interstitial H near the interface of pseudomorphic Al0.25Ga0.75As on GaAs(001), 0.1 Å into the GaAs from interface 1, bonded to 1 As + 1 Ga at charge +1, bonded to 1 Ga at charge -1 by HSE06 (remark: one site in one model; this method missed its lab check) → 75As isotropic hyperfine interaction at the main spin-bearing atom, charge state 0 316.0 MHz
As dangling bond (backed by two Ga and one In) with Se in place of the As near the interface of Al2O3 on In0.5Ga0.5As(110), 0.6 Å into the In0.5Ga0.5As from interface 1, the upper (110) face of In0.5Ga0.5As against Al2O3 by HSE06 (remark: one site in one model; this method missed its lab check) → 75As isotropic hyperfine interaction at the main spin-bearing atom, charge state +1 29.6 MHz